{"compound": "monoclinic Mg5O6Zn", "space_group": "C2/m", "system": "ε_biax = +2% in the (001) plane", "method": "PET-MAD-S 1.6 (machine-learned potential)", "average volume per atom [Å³/atom]": 9.6}